| crystal | symmetry | case | theory | remark | result |
|---|---|---|---|---|---|
| MgMnBi2S4Cl2 | C2/m | - | DFT-PBEsol | not the ground state; without LO-TO splitting | highest phonon wavenumber at q = 0 (without LO–TO splitting) 330 cm-1 |
| cubic TaIrCu₄ | F4̄3m | Ag-on-Cu substitution, substituted fraction x = 1/16 | mBEEF | doubtful: it includes the strain energy of another functional's geometry | ΔE_sub 1.48 eV |
| tetragonal YZrN₂ | P4/mmm | - | PET-OMat-S (machine-learned potential) | - | VRH shear modulus G 138.3 GPa; Young's modulus (Voigt–Reuss–Hill average) 334.2 GPa; stiffness matrix element C11 360.4 GPa; stiffness matrix element C12 122.2 GPa; stiffness matrix element C13 85.74 GPa; stiffness matrix element C33 410.6 GPa |
| rhombohedral Sr₃Ta₂O₈ | R3̄m | - | mBEEF | - | theoretical band gap 5.18 eV |
| cubic KRbReBr₆ | F4̄3m | - | PET-OMat-S (machine-learned potential) | not the ground state | VRH shear modulus G 4.47 GPa; Young's modulus (Voigt–Reuss–Hill average) 11.58 GPa; ω_max(Γ) of the simulation cell 204.9 cm-1; Poisson's ratio (Voigt–Reuss–Hill average) 0.296; longitudinal sound velocity v_l (polycrystalline) 1.911 km s⁻¹; v_t (polycrystal) 1.028 km s⁻¹ |
| L12 PdCu₃ | Pm3̄m | Ta-on-Cu substitution, substituted fraction x = 1/24 | HSE12s | - | density of electronic states g(E) within roughly 0.4 eV on either side of the Fermi level 0.196 states/eV per atom |
| TiAu4 | C2/m | - | DFT-r2SCAN | - | density of electronic states g(E) within roughly 0.4 eV on either side of the Fermi level 0.681 states/eV per atom |
| orthorhombic strontium peroxide | Cmcm | Y-on-Sr substitution, substituted fraction x = 1/12 | DFT-PBEsol | - | ΔE_sub -1.57 eV |
| tetragonal Ti₂TaIr | P4/mmm | - | DFT (LDA) | doubtful: it includes the strain energy of another functional's geometry | formation energy per atom -0.48 eV per atom |
| orthorhombic Ti₅Ru₆Sb | Immm | (001)-oriented surface, 19.6 Å thick | DFT-HSE06 | - | theoretical band gap 0.00 eV |
| trigonal Fe₃Co₂Pt | P3̄m1 | - | DFT-HSE06 | - | density of electronic states g(E) within roughly 0.2 eV on either side of the Fermi level 0.318 states/eV per atom; spin polarization P close to the Fermi level -34.34 %; highest spin magnetic moment among all atomic sites 3.470 Bohr magnetons |
| MnCo2Sn | Fm-3m | Nb substituting for Sn, 1 in 8 | PBEsol+DMFT | - | maximum PM-phase persistent d-shell moment 3.642 Bohr magnetons; largest instantaneous d-electron local moment 3.771 Bohr magnetons |
| Ga3N2As | P63mc | Si substituting for Ga (next to 4 N), 1 in 24 | DFT-r2SCAN | - | cell parameter a 3.443 Å; lattice constant c 17.20 Å; doped-site bond distance d_avg, averaged over the 4 nearest neighbours 1.827 Å; atomic volume change ΔΩ/Ω_0 0.139 % |
| Hf4TiCN4 | I4/m | neutral C-on-N antisite, 30-atom cell | DFT-PBEsol | - | density of electronic states g(E) within roughly 0.4 eV on either side of the Fermi level 0.295 states/eV per atom |
| rhombohedral KInCl₃ | R3̄ | Pb-on-In substitution (site 2 of 2), 25% Pb doping | DFT-PBEsol | doubtful: the moment doesn't fit the electron count, so bands are partly filled on this k-mesh | total spin moment per cell 0.556 Bohr magnetons; highest spin magnetic moment among all atomic sites 0.156 Bohr magnetons |
| trigonal Hf₃S₂SeTe₃ | P31m | - | DFT (LDA) | - | density of electronic states g(E) within roughly 0.2 eV on either side of the Fermi level 0.203 states/eV per atom |